Simulation summary

HSE06 hybrid DFT gives a (010) surface slab of ScPdAu4 (around 9 Å in thickness, indices relative to the ordered structure's axes, outermost Au exchanged for Ag) an E_vac − EF of 4.25 eV.
HSE06 hybrid DFT gives a (110)-oriented surface of CaAgGa4 in C2/m (10.2 Å thick) an E_vac − EF of 4.02 eV.
HSE06 hybrid DFT gives a (111)-oriented surface of La6CSb2 in Fm-3m (11.5 Å thick) an E_vac − EF of 2.85 eV.
r²SCAN+rVV10 gives a (100)-oriented surface of BaMnFeP2 in I-4m2 (3.8 Å thick) an E_vac − EF of 3.81 eV.
r2SCAN meta-GGA predicts that the (110) surface of Cr8Ru in I4/mmm (18.1 Å film) has an E_vac − EF of 4.99 eV.
r²SCAN+SOC predicts that the (100) surface of Rh2ZnIn2 in P4/mbm (6.5 Å film) has an E_vac − EF of 4.27 eV.
r2SCAN meta-GGA gives a (111)-oriented surface of L12 USn3 (5.2 Å thick) (remark: not the ground state) an E_vac − EF of 4.04 eV.
DFT (PBEsol) gives the (100) surface of Mn2Ga5 in P4/mbm (4.3 Å film) an E_vac − EF of 4.38 eV.
HISS gives a (110) surface slab of Ir5CoAl4 (~8 Å thick, outermost Co replaced by Rh) (remark: doubtful) an E_vac − EF of 5.06 eV.
r2SCAN meta-GGA predicts that a (10-10) surface slab of ScPtSn (~8 Å thick) has an E_vac − EF of 4.73 eV.
DFT (PBEsol) predicts that a (11-20)-oriented surface of Ta2Nb2CN in P3m1 (7.8 Å thick) has an E_vac − EF of 3.59 eV.
HSE06 hybrid DFT predicts that a (001)-oriented surface of Pt4AuSn in P2_1/m (13.8 Å thick) has an E_vac − EF of 5.10 eV.
r2SCAN meta-GGA predicts that the neutral V_C defect in a sheet of CBiO3 (supercell of 40 atoms) (remark: doubtful) has an E_vac − EF of 5.06 eV.
r2SCAN meta-GGA predicts that a (100)-oriented surface of Sn2SbSe4 in Fdd2 (10.4 Å thick) has an E_vac − EF of 5.28 eV.
DFT (PBEsol) predicts that a (110)-oriented surface of BaSnBi2 in Cmcm (9.0 Å thick) has an E_vac − EF of 2.83 eV.
DFT (PBEsol) predicts that a (11-20)-oriented surface of Y2Cu6Al in P-3m1 (10.7 Å thick) has an E_vac − EF of 4.26 eV.
DFT (PBEsol) predicts that the (100) surface of In2TeMoO8 in Cmmm (10.1 Å film) has an E_vac − EF of 6.57 eV.
r²SCAN+SOC gives a (001)-oriented surface of TiW2 in I4/mmm (9.5 Å thick) an E_vac − EF of 4.03 eV.
DFT-LDA gives a (110)-oriented surface of LaAgInGa in F-43m (12.6 Å thick) an E_vac − EF of 4.07 eV.
HSE06 hybrid DFT gives a (110) surface slab of TiTaMn (~11 Å thick, outermost Mn replaced by V) an E_vac − EF of 5.04 eV.
DFT (PBEsol) predicts that a (100)-oriented surface of TaRu2Ge in I4/mmm (8.3 Å thick) has an E_vac − EF of 4.58 eV.
DFT (PBEsol) gives a (110)-oriented surface of Tl2RuCl2Br4 in C2/m (11.3 Å thick) an E_vac − EF of 5.84 eV.
DFT (PBEsol) predicts that the (11-20) surface of Ta4ZnGaC2 in P-6m2 (6.2 Å film) has an E_vac − EF of 3.79 eV.
r²SCAN+D3(BJ) predicts that a (100)-oriented surface of TiMoCu in P4/nmm (7.8 Å thick) has an E_vac − EF of 3.63 eV.
AM05 gives a (110)-oriented surface of ZrTaC in C2/m (9.1 Å thick) an E_vac − EF of 2.48 eV.
optPBE-vdW gives a (10-10)-oriented surface of La3RhAl3Sn2 in P-62m (12.9 Å thick) an E_vac − EF of 3.18 eV.
HISS+SOC gives the neutral V_Te defect (site 1 of 3) in a sheet of PtPdTe3Se (supercell of 24 atoms) (remark: doubtful) an E_vac − EF of 5.78 eV.
DFT (PBEsol) predicts that a (100)-oriented surface of LaYbO3 perovskite (6.0 Å thick) has an E_vac − EF of 4.71 eV.
r2SCAN meta-GGA predicts that a (110)-oriented surface of marcasite-type PtBi2 (8.6 Å thick) has an E_vac − EF of 4.26 eV.
vdW-DF2 gives a (001)-oriented surface of spinel MnO2 (6.0 Å thick) (remark: not the ground state) an E_vac − EF of 6.19 eV. Experimentally, MnO2 (β, P42/mnm) has a work function of 5.38 eV (pyrolytic, high vacuum after heat treatment).
r²SCAN+SOC predicts that a (10-10)-oriented surface of MoPd2Au2 in P-3m1 (4.8 Å thick) has an E_vac − EF of 4.89 eV.
HSE06 hybrid DFT predicts that a (001)-oriented surface of Ag2ZnF5 in Cmcm (5.3 Å thick) has an E_vac − EF of 7.23 eV.